At the r2SCAN level, an extra H atom in amorphous TiSi (in one cell, at the highest saddle of the easiest endless path, with nearby atoms Si 1.70, Ti 1.80, Ti 1.84 Å away) (remark: a learned potential made the glass) shows a H net atomic charge (Bader partitioning) of -0.75 e, an estimated partial volume per H atom of 1.4 Å3 and a largest displacement of any host atom (here Si) of 0.49 Å.
At the r2SCAN level, hydrogen trapped by the nitrogen vacancy in Ta2N (space group P-31m, No. 162) (lowest-energy N site, H coordinated to 6 Ta) shows a partial charge on hydrogen from Bader analysis of -0.69 e and a H Bader volume of 4.6 Å3.
At the r2SCAN level, a H_{i} center in TiN (space group Fm-3m, No. 225) (a further low-energy defect structure, 1 N adjacent to the H atom, which lies 1.00 Å from the closest ideal N site) shows a partial charge on hydrogen from Bader analysis of 0.22 e and a H Bader volume of 1.9 Å3.
According to r2SCAN, interstitial H in loosely packed, low-density amorphous InGaZnO4 (5.24 g/cm³) (charge state 0, H bonded to Zn (1.74 Å), closest O 2.22 Å away from H) (remark: a learned potential made the glass) has a Bader net charge on hydrogen of -0.07 e.